Simulation summary

silicon (100)-(2×1) with a single hydrogen on each dimer atom, etch step (*Ge)2(*SiH)SiF + HF(g) → (*Ge)2SiF2 + *SiH2 (HF breaking the Si-Si dimer bond; Ge in place of two of the site's Si neighbours), 1.18 nm² cell | rev-vdW-DF2//r2SCAN+rVV10 (remark: not checked against measurements) | pre-reaction adsorption energy, negative for a bound state -0.33 eV | E(product) − E(separated reactants) -1.43 eV
unmodified α-MoO₃(010) surface, ligand transfer O* + Hacnac → O-H* + acnac* (acnac = 4-iminopent-2-en-2-olate), which hands acnac to a top Mo atom (originally bonded to 6 O), 1.29 nm² cell | rev-vdW-DF2//r2SCAN+rVV10 (remark: not checked against measurements; its electronic state is in doubt; the slab may be too thin) | pre-reaction adsorption energy, negative for a bound state -0.61 eV
Si(001)-(2×1) with all other surface sites capped by H, reaction SbH3(g) → SbH2* + H* (dissociative adsorption) at the two atoms of one dimer (bare Ge and bare Ge), 2.36 nm² cell | HSE06-D3(BJ)//r2SCAN+rVV10 (remark: not checked against measurements) | adsorption energy prior to reaction, negative for binding -0.98 eV | energy of the product relative to the separated reactants -2.37 eV
4H-SiC(0001), with one OH on each top Si atom, reaction O-H* + MoO2Cl2 → O-MoO2Cl* + HCl (first ligand exchange), 0.98 nm² cell | rev-vdW-DF2//r2SCAN+rVV10 (remark: not checked against measurements; on the hexagonally stacked one of this polytype's two terraces) | adsorption energy prior to reaction, negative for binding -0.33 eV | ΔE_rxn from the separated reactants to the separated products -0.15 eV | reaction energy from separated reactants to separated products, best site found -0.23 eV | product-complex energy relative to the separated reactants (products adsorbed, not yet desorbed) -0.44 eV | ΔE_des of the gaseous product 0.29 eV
Ge(110):H, reaction GeH4(g) + H* → GeH3* + H2(g) (exchange with a surface group; the molecule's Ge atom gives one of its own H atoms to the leaving group, and takes the surface's) at a surface Ge atom, 1.36 nm² cell | ωB97M-V//r2SCAN+rVV10 with a CCSD(T) cluster correction (remark: not checked against measurements) | adsorption energy prior to reaction, negative for binding -0.17 eV | ΔE_rxn from the separated reactants to the separated products -0.39 eV | product-complex energy relative to the separated reactants (products adsorbed, not yet desorbed) -0.44 eV | ΔE_des of the gaseous product 0.05 eV
Si(001)-2×1 with H background coverage around the reaction site and one Sb atom just beneath that site, reaction SiHCl3(g) → SiHCl2* + Cl* (dissociative adsorption) at the two atoms of one dimer (bare Si and bare Si), 2.36 nm² cell | HSE06-D3(BJ)//r2SCAN+rVV10 (remark: not checked against measurements) | adsorption energy prior to reaction, negative for binding -0.57 eV | energy of the product relative to the separated reactants -1.62 eV
β-Si3N4(0001) with 6.0 NH2 and 6.0 NH per nm², reaction N-Hf(NEtMe)3* + N2H4 → N-Hf(NEtMe)2(NHNH2)* + HNEtMe (co-reactant's ligand exchange; following N-H* + Hf(NEtMe)4 → N-Hf(NEtMe)3* + HNEtMe; the grafted Hf is bonded to one NH and one NH2 of the surface), 1.50 nm² cell | HSE06-D3(BJ)//r2SCAN+rVV10 (remark: not checked against measurements) | adsorption energy prior to reaction, negative for binding -0.80 eV | ΔE_rxn from the separated reactants to the separated products -0.17 eV | reaction energy from separated reactants to separated products, best site found -0.44 eV | product-complex energy relative to the separated reactants (products adsorbed, not yet desorbed) -0.30 eV | ΔE_des of the gaseous product 0.13 eV
amorphous SiO₂ surface bearing 4.1 OH per square nanometre, etch step (*O)3Si(OH) + HF(g) → (*O)3SiF + H2O(g) (HF replacing OH, with a neighbouring group of the surface as the proton's relay), at a site where one Si atom starts bonded to O at 1.60, O at 1.63, O at 1.64, O at 1.64 Å, 1.45 nm² cell | ωB97M-V//r2SCAN+rVV10 with a CCSD(T) cluster correction (remark: not checked against measurements; one patch of a glass that a learned potential made; one site of one small amorphous model; the surface is metastable, as it has a lower form) | pre-reaction adsorption energy, negative for a bound state -0.53 eV | ΔE_rxn (separated reactants → separated products) -0.32 eV | final-state energy before desorption, relative to the separated reactants -0.53 eV | energy change on desorption of the gaseous product 0.22 eV
hydroxylated monoclinic ZrO₂(-111) with 4.5×10¹⁴ cm⁻² bridging OH groups, reaction O-H* + MoO2Cl2 → O-MoO2Cl* + HCl (first ligand exchange), 1.33 nm² cell | rev-vdW-DF2//r2SCAN+rVV10 (remark: not checked against measurements) | adsorption energy prior to reaction, negative for binding -2.14 eV | ΔE_rxn from the separated reactants to the separated products -1.67 eV | product-complex energy relative to the separated reactants (products adsorbed, not yet desorbed) -2.02 eV | ΔE_des of the gaseous product 0.35 eV
O-precovered Ru(0001) (0.25 ML, hcp hollows, 2×2 overlayer), reaction Ru(dmbd)(CO)3 → C9H9O3Ru* + H* (dissociative adsorption; dmbd = 2,3-dimethylbutadiene), 1.01 nm² cell | RPBE//r2SCAN+rVV10 (remark: not checked against measurements) | adsorption energy prior to reaction, negative for binding -0.27 eV | energy of the product relative to the separated reactants 1.54 eV
α-phase AlF₃(11-20), ligand transfer F* + TiCl4 → Cl* + TiFCl3, which hands Cl to a top Al atom (originally bonded to 5 F), 1.39 nm² cell | HSE06-D3(BJ)//r2SCAN+rVV10 (remark: not checked against measurements; a ligand has nearly transferred in the adsorbed state) | pre-reaction adsorption energy, negative for a bound state -1.48 eV
bare rutile TiO2(110), ligand transfer O* + SOCl2 → O-SOCl* + Cl*, which hands Cl to a top Ti atom (originally bonded to 5 O), 1.15 nm² cell | r2SCAN+rVV10 (remark: not checked against measurements; sensitive to the slab's thickness) | pre-reaction adsorption energy, negative for a bound state -1.04 eV | E(product) − E(separated reactants) -2.11 eV